Calculated properties

With HSE06 on r²SCAN geometries, we obtain for an O atom (bonded to 1 Ga and 2 Zn; 3.64 Å from the defect) at an O vacancy (charge +2; the missing O was bonded to 2 In and 2 Zn; nearest metals Zn at 2.2 Å, In at 2.3 Å, In at 2.4 Å, Zn at 2.5 Å and Zn at 3.4 Å) in amorphous InGaZnO4 (remark: such values missed their lab check; a learned potential made the glass) an electric quadrupole coupling constant C_Q of the O-17 nucleus of 5.26 MHz.